First-principles data

We ran MVS on a (100)-oriented surface of CsNaTe [P4/nmm] (5.2-Å-thick slab) and found that its electron affinity is 0.4 eV.